r²SCAN on HSE06 geometries run on HfZrO₄ (hafnium zirconate) (Pc), substitutional silver on the hafnium site (Ag_Hf), polar orthorhombic phase, Hf and Zr in alternate (001) planes, charge -2, spin 1/2, about C1 symmetry, nucleus: O with 1 Hf at 2.12 Å, 2 Zr at 2.14 to 2.21 Å and 1 Ag at 2.28 Å, 2.28 Å from the atom with the most spin finished: quadrupole coupling eQVzz/h of ¹⁷O = -0.97 MHz, net spin on the atom (in its Voronoi cell) = 0.100 electrons
r²SCAN on HSE06 geometries run on alpha-quartz SiO2 (P3221), Al on Si's site next to S on O's site, charge +2, spin 1/2, about C1 symmetry, nucleus: O with 2 Si at 1.62 to 1.63 Å, 2.85 Å from the atom with the most spin finished: quadrupole coupling eQVzz/h of ¹⁷O = -4.97 MHz, net spin on the atom (in its Voronoi cell) = 0.033 electrons
r²SCAN on HSE06 geometries run on monoclinic HfO2 (P21/c), Y on Hf's site next to Y on Hf's site, charge -1, spin 1/2, about C1 symmetry, nucleus: O with 2 Hf at 1.99 to 2.12 Å and 1 Y at 2.17 Å, 2.9 Å from the atom with the most spin (remark: a lower, rearranged state exists) finished: quadrupole coupling eQVzz/h of ¹⁷O = -1.33 MHz, net spin on the atom (in its Voronoi cell) = 0.042 electrons
r²SCAN on HSE06 geometries run on wurtzite ZnO (P63mc), Pd on Zn's site, charge 0, spin 1, about Cs symmetry, nucleus: O with 4 Zn at 1.97 to 1.99 Å, 5.11 Å from the atom with the most spin, mean of 3 alike finished: quadrupole coupling eQVzz/h of ¹⁷O = 0.13 MHz, net spin on the atom (in its Voronoi cell) = 0.005 electrons
PBEsol on HSE06 geometries run on zircon-type ZrSiO₄, vacancy on the oxygen sublattice next to a vacancy on the oxygen sublattice (V_O–V_O), charge -1, spin 1/2, about C2 symmetry, nucleus: O with 1 Si at 1.61 Å and 2 Zr at 2.21 to 2.24 Å, 2.24 Å from the atom with the most spin, mean of 2 alike (remark: this charge is never the stable one; the sign means little, as η is near 1) finished: quadrupole coupling eQVzz/h of ¹⁷O = 2.53 MHz
r²SCAN on HSE06 geometries run on alpha-Al2O3 (R-3c), Hg on Al's site, charge +2, spin 1/2, about C1 symmetry, nucleus: O with 3 Al at 1.87 to 2.04 Å and 1 Hg at 2.18 Å, with the most spin finished: quadrupole coupling eQVzz/h of ¹⁷O = -4.65 MHz, net spin on the atom (in its Voronoi cell) = 0.291 electrons
r²SCAN on HSE06 geometries run on monoclinic zirconium(IV) oxide, substitutional rhodium on the zirconium site (Rh_Zr), charge -2, spin 1/2, about C1 symmetry, nucleus: O with 3 Zr at 2.08 to 2.15 Å, 2.85 Å from the atom with the most spin (remark: this charge is never the stable one) finished: quadrupole coupling eQVzz/h of ¹⁷O = 1.95 MHz, net spin on the atom (in its Voronoi cell) = 0.005 electrons
r²SCAN on HSE06 geometries run on InGaZnO₄ (indium gallium zinc oxide) (P2/m), vacancy on the oxygen sublattice next to a vacancy on the oxygen sublattice (V_O–V_O), Ga and Zn ordered in rows, charge +1, spin 1/2, on the O site with 3 In and 1 Zn at a mean 2.12 Å and the O site with 3 In and 1 Zn at a mean 2.12 Å, about C2h symmetry, nucleus: O with 1 Ga at 1.95 Å and 3 In at 2.18 to 2.26 Å, 2.18 Å from the atom with the most spin, mean of 4 alike (remark: this charge is never the stable one) finished: quadrupole coupling eQVzz/h of ¹⁷O = -1.59 MHz, net spin on the atom (in its Voronoi cell) = 0.026 electrons
r²SCAN on HSE06 geometries run on beta-Ga2O3 (C2/m), Li on Ga's site, charge 0, spin 1, on the Ga site with 4 O at a mean 1.84 Å, about C1 symmetry, nucleus: O with 3 Ga at 1.85 to 1.93 Å, 2.72 Å from the atom with the most spin finished: quadrupole coupling eQVzz/h of ¹⁷O = 5.65 MHz, net spin on the atom (in its Voronoi cell) = 0.056 electrons
r²SCAN on HSE06 geometries run on cubic yttrium sesquioxide (Ia3̄), substitutional silicon on the yttrium site next to substitutional aluminum on the yttrium site (Si_Y–Al_Y), charge 0, spin 1/2, on the Y site with 6 O at a mean 2.28 Å and the Y site with 6 O at a mean 2.28 Å, about C1 symmetry, nucleus: O with 1 Si at 1.66 Å and 3 Y at 2.47 to 2.79 Å, 2.72 Å from the atom with the most spin (remark: this charge is never the stable one) finished: quadrupole coupling eQVzz/h of ¹⁷O = -3.79 MHz, net spin on the atom (in its Voronoi cell) = 0.049 electrons
r²SCAN on HSE06 geometries run on rutile GeO2 (P42/mnm), Tc on Ge's site, charge +2, spin 1/2, about D2h symmetry, nucleus: O with 3 Ge at 1.89 to 1.90 Å, 3.44 Å from the atom with the most spin, mean of 4 alike finished: quadrupole coupling eQVzz/h of ¹⁷O = 8.07 MHz, net spin on the atom (in its Voronoi cell) = 0.010 electrons
HSE06 run on hexagonal lanthanum sesquioxide (P3̄m1), substitutional yttrium on the lanthanum site next to substitutional hafnium on the lanthanum site (Y_La–Hf_La), charge 0, spin 1/2, about C1 symmetry, nucleus: O with 1 Y at 2.23 Å and 3 La at 2.34 to 2.59 Å, part of the defect, 4.9 Å from the atom with the most spin (remark: the sign means little, as η is near 1) finished: quadrupole coupling eQVzz/h of ¹⁷O = 0.93 MHz, field-gradient asymmetry η = 0.92